Computed values

Formula & Space group & System & Theory & Remark & Result \\
\hline
hydroxylated monoclinic HfO2(-111), with 2.3 terminal OH and 2.3 bridging OH per nm² & - & band of the antisymmetric Mo-Cl stretch of Cl bonded to Hf and Mo (one mode per cell) at the reacting site after the step O-H* + MoOCl4 → O-MoOCl3* + HCl, 1.3 nm² cell & rev-vdW-DF2 & other bonds also changed, which the equation doesn't show; the product may have lower forms & average length of the bonds undergoing the stretching vibration 2.359 Å \\
a-GaZnO (Ga:Zn = 1:1) & - & O atom (bonded to 1 Ga and 2 Zn; 2.65 Å from the defect) at interstitial H (charge +1; as a hydroxyl; nearest metals Ga at 2.4 Å, Ga at 2.4 Å, Zn at 2.5 Å, Zn at 2.6 Å and Zn at 2.9 Å) & r2SCAN & not checked against measurements; a learned potential made the glass; without the cell's charged background, about 0.2 eV higher per unit of positive charge; with the core hole its sign may differ & initial-state O 1s core-level shift (CLS) from the mean O binding energy in the defect-free film -0.01 eV; O 1s BE shift (initial state only, same atom, defective minus pristine) 0.07 eV \\
amorphous In-Ga-Zn oxide (In:Ga:Zn = 1:1:2) & - & O atom (neighbours Zn at 1.88 Å (which has 3 O), Zn at 1.88 Å (3 O), Zn at 1.99 Å (3 O), In at 2.28 Å (5 O); 2.93 Å from the defect) at an O vacancy holding one H (charge +1; as H on metal; the missing O was bonded to 1 Ga and 2 Zn; nearest metals Ga at 1.9 Å, Zn at 1.9 Å, Zn at 2.5 Å, Ga at 3.3 Å and Zn at 3.4 Å) & r2SCAN & such values missed their lab check; a learned potential made the glass & ¹⁷O quadrupolar coupling constant C_Q -1.92 MHz; EFG asymmetry parameter η 0.52 \\
gas-phase reaction TaHF$_4$ + H$_2$ → TaH$_2$F$_3$ + HF & - & - & transition-state theory with Eckart tunneling on PW6B95-D3(BJ)//ωB97X-D3(BJ) & the same calculation in ωB97M-V missed its lab check on rates & log10 of the bimolecular rate constant in cm³/(molecule·s) at 100 °C (high-pressure limit) -34.8; log10 of the bimolecular rate constant in cm³/(molecule·s) at 200 °C (high-pressure limit) -30.0; log10 of the bimolecular rate constant in cm³/(molecule·s) at 300 °C (high-pressure limit) -26.8; log10 of the bimolecular rate constant in cm³/(molecule·s) at 400 °C (high-pressure limit) -24.6 \\
single Mo atom adsorbed at an A-type, square-microfaceted step of Os(0001) & - & - & transition-state theory on r2SCAN+rVV10 & this method missed its lab check on barriers & jump rate per path over the step edge to the lower terrace at 25 °C 1.3e-05 s⁻¹; jump rate per path over the step edge to the lower terrace at 100 °C 0.044 s⁻¹; jump rate per path over the step edge to the lower terrace at 250 °C 480 s⁻¹; jump rate per path over the step edge to the lower terrace at 400 °C 84000 s⁻¹ \\
pristine (10$\bar{1}$0) facet of β-phase Si$_3$N$_4$ & - & Br atom (bonded to H, and to Si of the surface) of intact adsorbed HBr, coverage 0.76 per nm² & PBEsol ΔSCF on r2SCAN+rVV10 geometries & not checked against measurements; at best metastable, as a reacted form is lower; less sure, as electrons probably drifted into a level that the hole pulls down & ΔBE(Br 3d5/2) vs. Br bonded to H in HBr(g) 0.46 eV \\
Ge_3≡Ge• with added OH near the interface of GeO$_2$ on Ge(001) & - & 0.8 Å into the Ge from interface 1 & HISS & one site in one model; the site was built around H, so may be tight; a lower structure may be missing; not checked against measurements & reaction energy for passivation exchanging atoms with gas-phase O$_2$ and H$_2$, Fermi level at mid-gap of Ge, exothermic negative -3.16 eV; passivation energy with H$_2$O, releasing 1/2 H$_2$ (negative if exothermic, Fermi level at Ge midgap) -0.41 eV \\
oxidation of the Si-Si bond in the silicon cluster model SiF$_3$-SiH(SiH$_3$)$_2$ by H$_2$O$_2$ in aqueous solution & - & 3 further explicit waters, etchant at 1 mol/L, multistep oxidation & LC-ωPBE-D3(BJ)/SMD//B3LYP-D4 & this method missed its lab check & complexation free energy at 25 °C (reactant complex minus separated reactants) 33.5 kJ/mol; ΔG‡(TS1) vs. separated reactants (Si–O formation + H transfer, 25 °C) 34.2 kJ/mol; G$_{rel}$ of the intermediate (adduct, 25 °C, separated reactants as reference) 30.2 kJ/mol; ΔG(25 °C) for separated reactants → TS2 (Si–Si and O–O cleavage with Si–O formation and H transfer) 77.1 kJ/mol; product-complex free energy at 25 °C, referenced to the free reactants -496.7 kJ/mol \\
decomposition of chemisorbed or physisorbed CH$_2$CHCHCH$_2$ to surface-bound CH$_2$CHCHCH and H on Hf/N-terminated HfN(100) & - & - & harmonic transition-state theory on r2SCAN+rVV10//rev-vdW-DF2 & the same calculation in rev-vdW-DF2 missed its lab check on barriers & log10(k$_f$/s⁻¹) at 200 °C -4.3; log10(k$_f$/s⁻¹) at 300 °C -1.2; log10(k$_f$/s⁻¹) at 400 °C 0.9; log10 of the reverse rate constant in s⁻¹ at 300 °C, per site at unit coverages 2.9; log10 of the reactive sticking coefficient at 300 °C 0.0 \\
In/Cl co-substituted rutile TiO$_2$ (1 Ti-site In and 1 O-site Cl per 16 f.u.) & - & lowest arrangement found, stress-free, space group Cm, the ideal rutile cell's axes a ≤ b, single domain at 0 K and fixed strain & r2SCAN+rVV10 with PBEsol's Born charges and ε∞ & this method missed its lab check; the rutile cell can't hold a distortion that may lower it; a very soft mode makes the permittivity uncertain along one axis; the cell is polar, so this may be a frozen ferroelectric's response; undoped rutile TiO2 comes out much too soft & minimum eigenvalue of the total (electronic + ionic) dielectric tensor 40.0; principal static dielectric constant ε$_2$ (ε$_1$ ≤ ε$_2$ ≤ ε$_3$) 132; largest eigenvalue of the static dielectric tensor 389 \\
gold (Au) & Fm$\bar{3}$m & In solute atom at an Au lattice site, coherent TB on (111),, relative to its site in the bulk & PBEsol on rescaled r2SCAN geometries (VASP) & not checked against measurements & site energy at 0.0 Å from the fault center (hexagonal stacking) -0.049 eV; segregation energy in a cubic-stacked layer 2.4 Å from the fault centre -0.037 eV \\
c-boron nitride & - & $\mathrm{V_{B}}$-$\mathrm{H_{i}}$ complex, charge -1, spin 1/2, about Cs symmetry, nucleus: N with 4 B at 1.56 to 1.58 Å, 2.43 Å from the atom with the most spin & PBEsol on HSE06 geometries & - & ¹⁴N isotropic hyperfine coupling constant 5.42 MHz; nitrogen-14 anisotropic hyperfine parameter (A∥ − a)/2 2.25 MHz; ¹⁴N nuclear quadrupole coupling constant 0.10 MHz; Voronoi spin population of the atom 0.036 electrons \\
tetragonal strontium titanate & I4/mcm & $\mathrm{Ru_{Ti}}$, charge -1, spin 1/2, about C4h symmetry, nucleus: O with 2 Ti at 1.94 to 1.98 Å and 2 Sr at 2.66 to 2.69 Å, 4.26 Å from the atom with the most spin, mean of 4 alike & r2SCAN on HSE06 geometries & some of the distortion may be the host's own; in a test radical the isotropic part was over 25% off the all-electron value & ¹⁷O isotropic hyperfine coupling constant -0.87 MHz; axial component of the ¹⁷O hyperfine tensor, (A∥ − A$_{iso}$)/2 -0.73 MHz \\
In$_2$O$_3$ in the amorphous state & - & O atom (bonded to 4 In; 3.20 Å from the defect) at interstitial H (charge -1; as a hydroxyl; nearest metals In at 2.5 Å, In at 2.6 Å, In at 2.6 Å, In at 2.7 Å and In at 3.0 Å) & r2SCAN & such values missed their lab check; a learned potential made the glass; it may ionize in a larger cell; metals trap two of the electrons, and in HSE06 such forms are almost never as stable as charge +1; includes a lasting rearrangement of the glass & ¹⁷O quadrupolar coupling constant C_Q 1.31 MHz; EFG asymmetry parameter η 0.57 \\
one chlorine atom introduced into the amorphous Ta$_{50}$Si$_{20}$N$_{30}$ structure & - & in one cell, at the highest saddle of the easiest endless path, with nearby atoms Si 2.26, Ta 2.39, Ta 2.45, Si 2.46, Ta 2.47, Ta 2.65 Å away & r2SCAN & a learned potential made the glass & Cl net atomic charge (Bader partitioning) -1.04 e; Cl partial volume (approx.) 21.6 Å³; greatest distance moved by a host atom (one of the silicon atoms) 1.64 Å \\
bare Rh(111) substrate & - & ordered monolayer of the alcohol C10H5F17O (R-OH → RO* + ½ H2, R = 1H,1H,2H,2H-perfluorodecyl), 3.22 molecules per nm², 2 per cell & rev-vdW-DF2 & not checked against measurements & average reaction energy per adsorbate (uncoated surface and gas as reference, negative = favourable) -0.94 eV; area-normalized reaction energy with respect to the uncoated substrate and the vapor (negative values favorable) -3.0 eV/nm²; substrate work function before coating 5.45 eV \\
scission by aqueous HF$_2$⁻ of the Hf–N bond in a Hf(OH)$_3$-NH$_2$ cluster modeling the oxidized surface of hafnium nitride & - & 3 further explicit waters, etchant at 1 mol/L, a path on which the metal first binds the new group & PBE0-D3(BJ)/SMD//B3LYP-D4 & this method missed its lab check; includes the metal's uptake of water; the metal may hold too few waters & complexation free energy at 25 °C (reactant complex minus separated reactants) -98.0 kJ/mol; G$_{rel}$ of the 1st TS (forming Hf–F bond, 25 °C, zero at separated reactants) -61.0 kJ/mol; Gibbs energy change at 25 °C from the separated reactants to the first intermediate (bond uncleaved, metal bearing a new group other than water) -135.0 kJ/mol; Gibbs energy at 25 °C of the second transition state, where the hafnium–fluorine bond forms, referenced to infinitely separated reactants -100.4 kJ/mol; G$_{rel}$ of intermediate 2 after coordination of a new non-water ligand to the metal and before bond cleavage (25 °C, reference: separated reactants) -164.8 kJ/mol; ΔG‡ for Hf-N bond cleavage via TS3 measured from the separated reactants at 25 °C -114.0 kJ/mol \\
aqueous oxidation of the Si-H bond of Si(OH)-H on an edge of a ten-atom cage cut from silicon and capped with H, as on a (100) face (a cluster model of silicon) by peracetic acid with HF & - & 3 further explicit waters, etchant at 1 mol/L, its parts already together, multistep oxidation & ωB97M-V/C-PCM//B3LYP-D4 & this method missed its lab check; the change with temperature is unreliable & decadic logarithm of the Eyring–Polanyi rate per bond in s⁻¹ at 80 °C with the pre-formed etchant complex at 1 mol dm⁻³ -4.6 \\
short-circuited NiSi$_2$(001)/wz-AlN(0001)/NiSi$_2$(001) heterostructure with each electrode terminated by its Ni plane & - & 8 cation planes thick, fluorite-type NiSi2 strained to fit the film, abrupt single-domain model, polarized from bottom to top, with one N vacancy in the outermost layer at the top interface, one per 75 Å², neutral cell, planes counted from the interface that the polarization points away from & r2SCAN+rVV10 & not checked against measurements; an electrode reconstructed & defect-induced band shift in cation layer 7 with respect to the Fermi level -0.33 eV; defect-induced band shift in cation layer 8 with respect to the Fermi level -0.12 eV \\
alpha-quartz silica & - & $\mathrm{Ga_{Si}}$-$\mathrm{K_{i}}$ complex, charge 0, atom: K with 8 O at 2.38 to 3.09 Å, 1 Ga at 2.98 Å and 1 Si at 2.98 Å, part of the defect & PBEsol ΔSCF on r2SCAN geometries & such values missed their lab check, which had only other elements & K 2p BE shift referenced to the K_i defect with charge +1 -1.06 eV \\
a-InZnO (In:Zn = 1:5) & - & Zn atom (bonded to 4 O; 2.10 Å from the defect) at an O vacancy holding one H (charge +1; as H on metal; the missing O was bonded to 4 Zn; nearest metals Zn at 1.9 Å, Zn at 2.0 Å, Zn at 2.1 Å, Zn at 2.1 Å and Zn at 3.5 Å) & r2SCAN & not checked against measurements; a learned potential made the glass; without the cell's charged background, about 0.2 eV higher per unit of positive charge; with the core hole its sign may differ & initial-state Zn 1s core-level shift (CLS) from the mean Zn binding energy in the defect-free film 0.57 eV; Zn 1s BE shift (initial state only, same atom, defective minus pristine) 0.23 eV \\
O vacancy in amorphous Ga–Zn–O with a cation ratio Ga:Zn of 2:1 & - & 168-atom sample no. 7 & HSE06 + transition-state theory with r2SCAN prefactors & a learned potential made the glass; not checked against measurements; corrected for the glass's own relaxation & log10 D$_0$ (cm²/s), q = +2, 100–400 °C -1.3 \\
hydroxylated α-Al2O3(0001), with 15.3 bridging OH per nm² & - & band of the O-H stretch of weakly hydrogen-bonded OH bonded to two Al (the lower in wavenumber of 2 such; 2 modes per cell) at the reacting site after the step Ru(chd)(CO)3 → Ru(chd)(CO)2* + CO (chd = 1,3-cyclohexadiene), 1.4 nm² cell & rev-vdW-DF2 & the product may have lower forms & average length of the bonds undergoing the stretching vibration 0.973 Å \\
ZrCp2Cl2 adsorbed on Al-terminated D023-ZrAl3(110) & - & - & rev-vdW-DF2 & this method missed its lab check & adsorption energy, with more negative values meaning stronger binding -0.99 eV; formation energy (reference phases: Zr(s), CH$_4$(g), HCl(g), H$_2$(g)) 5.55 eV \\
(OH + H)/Si(100)-(2×1) (one pair per dimer, all OH on one side of the row) & - & C atom (in C3HCoNO4; bonded to O and Co; one of 3 alike) of reacted Co(CO)3(NO) (turned into C3HCoNO4 (with H from the slab, on Si)), coverage 0.85 per nm² & r2SCAN ΔSCF on r2SCAN+rVV10 geometries & not checked against measurements; the surface is metastable, as it has a lower form; other products may be lower & initial-state C 1s core-level shift vs. C bonded to O and Co in gas-phase Co(CO)$_3$(NO) -0.70 eV \\
a-InZnO (In:Zn = 2:1) & - & Zn atom (bonded to 4 O at 1.93 to 2.02 Å), defect-free, quenched sample 8 & r2SCAN with semicore states & such values missed their lab check; a learned potential made the glass & ⁶⁷Zn NQCC (C_Q) 15.2 MHz \\
gaseous Co(CO)2(NO)(thf)⁺ & - & doublet, cation of: dicarbonyl(nitrosyl)(tetrahydrofuran)cobalt & ωB97X-D3(BJ) & - & minimum Hirshfeld spin population on a single CO ligand 0.00; highest Hirshfeld spin population on one carbonyl ligand 0.01; Hirshfeld spin population on the nitrosyl ligand -0.86; Hirshfeld spin population on the tetrahydrofuran ligand 0.06 \\
SiH$_3$CH$_3$ at Ni-terminated Ni$_2$Si(100) (δ phase, b < a < c axis convention) precovered by 2.9 PF$_3$ per nm² & - & 1.05 nm² cell & rev-vdW-DF2 & this method missed its lab check on clean surfaces; it may split as it lands & adsorption energy, with more negative values meaning stronger binding -1.64 eV; ΔΔE_ads vs. clean surface (positive = weaker binding) 0.16 eV \\
amorphous InGaZnO$_4$ with a low mass density of 4.75 g cm⁻³ & - & H atom (no metal; nearest O at 2.91 and 3.33 Å; H at 0.747 Å) at an O vacancy with two H 3.0 Å away (charge +1; as H2; the missing O was bonded to 1 Ga and 2 Zn; the metals nearest to the vacant site are Ga at 1.8 Å, Zn at 2.6 Å, Zn at 2.8 Å, In at 3.1 Å and Ga at 3.7 Å) & HSE06 on r2SCAN geometries & a learned potential made the glass; the structure isn't a minimum in HSE06; this form is never the stable one in HSE06 & N$_s$↑ − N$_s$↓ in the atom's PAW sphere 0.001 electrons \\
reaction Co(CO)$_4$* → Co(CO)$_3$* + CO* on the Al/Co termination of CoAl(110) precovered by H at 4.4 per nm² & - & 0.91 nm² cell & r2SCAN+rVV10//rev-vdW-DF2 & the same calculation in rev-vdW-DF2 missed its lab check on clean surfaces' barriers; the slab's lower magnetic state isn't used & E$_{TS}$ relative to the gas-phase reactant -3.89 eV \\
zirconium silicate (ZrSiO$_4$) & I4$_1$/amd & $\mathrm{Y_{Zr}}$-$\mathrm{H_{i}}$ complex, charge -1, spin 1/2, about C1 symmetry, nucleus: Y with 8 O at 2.22 to 2.50 Å, part of the defect, 3.74 Å from the atom with the most spin & DD-PBE0 on HSE06 geometries & hardly checked against measurements for such a metal; this charge is never the stable one; the isotropic part lacks core polarization & isotropic part of the ⁸⁹Y hyperfine tensor 0.11 MHz; Y-89 axial HFCC b (A∥ = a$_{iso}$ + 2b) -0.07 MHz \\
amorphous In-Ga-Zn oxide (In:Ga:Zn = 1:3:6) & - & O atom (bonded to 2 Ga and 1 Zn; 3.02 Å from the defect) at an O vacancy (charge 0; the missing O was bonded to 2 Ga and 2 Zn; nearest metals Ga at 1.5 Å, Zn at 1.6 Å, Zn at 2.3 Å, Ga at 2.7 Å and Ga at 3.5 Å) & LAK on r2SCAN geometries & such values missed their lab check; a learned potential made the glass & ¹⁷O quadrupolar coupling constant C_Q 5.17 MHz \\